Simulation summary

| crystal | space group | system | observed | method | remark | result |
|---|---|---|---|---|---|---|
| cubic RuAl intermetallic | Pm-3m, No. 221 | (401) face, unreconstructed, vicinal to Al-ended (100), lowest-energy edge termination in PBEsol at midway chemical potentials, whose least coordinated atom is Al with 6 neighbours, with 0.5 more Al atoms per period than the crystal and its terraces would have | - | RPBE on rescaled PBEsol geometries | not checked against measurements | work function 3.59 eV |
| tetragonal VAl₃ intermetallic | I4/mmm, No. 139 | (101) face, outer planes as cut: Al/Al/V/Al at depths of 0.0/0.9/1.7/2.6 Å, axes: 3.8 × 3.8 × 8.3 Å | - | rev-vdW-DF2 | not checked against measurements | work function 3.95 eV |
| orthorhombic Ni₂Si (nickel silicide) | Pnma, No. 62 | (001) face, outer planes as cut: Ni/Ni/Si/Ni at depths of 0.0/0.9/1.2/1.9 Å, axes: 5.0 × 3.7 × 7.0 Å | Ni2Si (Pnma): work function = 4.94 eV | rev-vdW-DF2 | not checked against measurements | work function 4.61 eV |
| WAl5 | P6322 | (10-12) surface, outer planes as cut: Al2/Al2/AlW/Al2 at depths of 0.0/0.5/1.0/1.5 Å | - | r2SCAN+rVV10//rev-vdW-DF2 | not checked against measurements | work function 4.36 eV |
| two-monolayer pseudomorphic Cu film on Ir(111) | - | - | - | r2SCAN+rVV10 | the added element's arrangement is assumed | work function 4.56 eV |
| cubic Cu | Fm-3m, No. 225 | (111) cleavage through a layer of interstitial H, 9.04 H per nm² or 1 per 2 primitive cells of the plane, neutral cell, cut between atomic planes 2.06 Å apart, with H on the relaxed surface after cleaving | - | DFT (r2SCAN) | - | work function (of the face with H) 4.84 eV |
| cubic Ta | Im-3m, No. 229 | (5 5 -2) free surface, unreconstructed, vicinal to (110) | - | LDA on rescaled PBEsol geometries | not checked against measurements | work function 4.50 eV |
| hexagonal VSi₂ (vanadium silicide) | P6₂22, No. 180 | (10-12) face, outer planes as cut: Si/VSi/V/VSi at depths of 0.0/0.4/0.8/1.2 Å | VSi2 (P6222): work function = 3.2 eV (298 K) | r2SCAN+rVV10//rev-vdW-DF2 | not checked against measurements | work function 4.47 eV |